Simulation summary

crystal, space group, case, method, result
triclinic hafnium zirconium oxide (HfZrO4), "P-1, #2", "Ta in an interstitial position, an ordered alloy", DFT-r2SCAN, Ta–O nearest-neighbour bond length for charge +5 1.90 Å; Ta–O nearest-neighbour bond length for charge +4 1.96 Å; Ta–O nearest-neighbour bond length for charge +2 2.08 Å; Ta–O nearest-neighbour bond length for charge +1 2.08 Å
hexagonal La2O3, P-3m1, interstitial Ta, DFT-r2SCAN, Ta–O nearest-neighbour bond length for charge +5 1.98 Å; Ta–O nearest-neighbour bond length for charge +3 2.18 Å; Ta–O nearest-neighbour bond length for charge +1 2.24 Å